Computed values

| crystal | case | theory | remark | energy of the reaction-path end point relative to the neutral site and H2 at infinite separation [eV] |
|---|---|---|---|---|
| intact Si–O bond close to the SiO2/polar-face Al0.25Ga0.75N interface | 1.4 Å into the amorphous SiO2 from interface 2, the N face, (000-1), of Al0.25Ga0.75N against SiO2, total charge 0, reaction: Si-O + H2 → Si-H + H-O | DFT-HSE06 | one path at one site in one model; the bonds that change differ from those named; the products have a lower arrangement; not checked against measurements | 1.70 |
| regular Si–O bond in the interfacial region of Si4O5N2 on Si(001) | 1.4 Å into the amorphous Si4O5N2 from interface 1, total charge 0, reaction: among the atoms of Si-O + H2, a step that breaks H-H and forms Si-H and O-H | HISS | one path at one site in one model; the products have a lower arrangement; not checked against measurements | 1.52 |